Ba2AuCu in Fm-3m was studied in vdW-DF-cx, where its Poisson's ratio from the Hill-averaged bulk and shear moduli equals 0.290, its isotropic aggregate VP equals 2.977 km s⁻¹, its speed of sound (shear waves, polycrystal) equals 1.617 km s⁻¹ and its ΘD (elastic) equals 174.3 K. Within PBEsol, LaYPdGa in #38 is found to have a Poisson's ratio from the Hill-averaged bulk and shear moduli of 0.361, an isotropic aggregate VP of 3.796 km s⁻¹, a speed of sound (shear waves, polycrystal) of 1.769 km s⁻¹ and a ΘD (elastic) of 205.3 K. Within optB88-vdW, LiScRhSb in F-43m is found to have a Poisson's ratio from the Hill-averaged bulk and shear moduli of 0.295, an isotropic aggregate VP of 5.048 km s⁻¹, a speed of sound (shear waves, polycrystal) of 2.724 km s⁻¹ and a ΘD (elastic) of 352.7 K. Within HSE06, GaNbO₄ in #216 is found to have a Poisson's ratio from the Hill-averaged bulk and shear moduli of 0.408, an isotropic aggregate VP of 6.922 km s⁻¹, a speed of sound (shear waves, polycrystal) of 2.730 km s⁻¹ and a ΘD (elastic) of 315.8 K.